Calculated properties

hydroxylated α-Al2O3(0001), with 15.3 bridging OH per nm², C atom (in a molecule with no bond to the surface; bonded to H, 2 C and Pt; one of 4 alike) of intact adsorbed Pt(MeCp)Me3, coverage 0.73 per nm² by r²SCAN ΔSCF on r²SCAN+rVV10 geometries (remark: not checked against measurements) -> core-level C 1s binding-energy shift (relative to C bonded to H, 2 C and Pt in gaseous Pt(MeCp)Me3, a mean over 4 such atoms) -0.82 eV, initial-state part of the C 1s shift (relative to C bonded to H, 2 C and Pt in gaseous Pt(MeCp)Me3, a mean over 4 such atoms) -0.13 eV, final-state (screening) part of the C 1s shift (relative to C bonded to H, 2 C and Pt in gaseous Pt(MeCp)Me3, a mean over 4 such atoms) -0.69 eV
surface-hydroxylated anatase TiO2(001) (4.7 OH_t/nm²), C atom (in C7H20NSi, which has no bond to the surface; bonded to 3 H and Si; C-Si 1.85 Å; one of 2 alike) of reacted SiMe3(NEt2) (turned into C7H20NSi (with H from the slab, with no bond to the surface)), surface coverage 0.78 nm⁻² by PBEsol ΔSCF on r²SCAN+rVV10 geometries (remark: not checked against measurements; the real surface's full reconstruction is left out; other products may be lower) -> core-level C 1s binding-energy shift (relative to C bonded to 3 H and Si in gaseous SiMe3(NEt2)) 0.56 eV
clean Ta(110), C atom (bonded to H and 2 O, and to Ta of the surface) of intact adsorbed HCOOH, surface coverage 0.81 nm⁻² by r²SCAN ΔSCF on r²SCAN+rVV10 geometries (remark: not checked against measurements) -> C 1s CLS after adding the surface's pre-adsorption work function (ref. C bonded to H and 2 O in HCOOH gas) -3.81 eV, initial-state part of the C 1s shift (relative to C bonded to H and 2 O in gaseous HCOOH, after adding the adsorbate-free surface's work function) 0.58 eV, final-state (screening) part of the C 1s shift (relative to C bonded to H and 2 O in gaseous HCOOH, after adding the adsorbate-free surface's work function) -4.39 eV
clean Co(0001), C atom (bonded to 3 H and C; one of 3 alike) of intact adsorbed GaEt3, surface coverage 1.19 nm⁻² by PBEsol ΔSCF on r²SCAN+rVV10 geometries (remark: not checked against measurements; at best metastable, as a reacted form is lower) -> ΔBE (C 1s, adsorbate-free surface WF added) vs. C bonded to 3 H and C in TEGa gas -1.08 eV